Calculated properties

Within r2SCAN+rVV10, HF/MgO(100) (5.7 molecules nm⁻² adsorbed on the clean surface) (surface unit cell of 1.41 nm²) (remark: a rebuilt layer, which a real surface needn't reach; from a provisional projection) is found to have a mean F-Mg ICOHP for added fluorine bonded to 3 Mg of -1.20 eV and a mean F-Mg bond order (ICOBI) for added F bonded to 3 Mg of 0.10.